DFT results

## TiO2 (P42/nmc), on the lattice of ZrO2
optB88-vdW results
calculated min. direct gap: 2.035 eV
experimental value: unstrained TiO2 (anatase, I41/amd): smallest direct gap = 3.5 eV

## TiMgGeO$_5$ (Amm2), +2.4% (010) biaxial strain
HSEsol results
calculated min. direct gap: 4.420 eV

## LiBr (P6$_3$mc), keeping the LiCl lattice
PBE0@PBE results
calculated min. direct gap: 7.431 eV
experimental value: unstrained LiBr (NaCl structure, Fm-3m): band gap = 7.95 eV

## SnGeO4 (P21/c)
GLLB-SC results
calculated min. direct gap: 2.542 eV